First-principles data

## monoclinic Na2Bi2Ti3O10 (space group Pc, no. 7)
r2SCAN+rVV10 results
E_form: -2.6 eV/atom

## monoclinic Co4Ge3As (space group Pm, no. 6), no spin
r2SCAN meta-GGA results
E_form: -0.1 eV/atom